First-principles data

FeCsCl4 [Pnma] by PBEsol => maximum site-projected spin moment 3.677 Bohr magnetons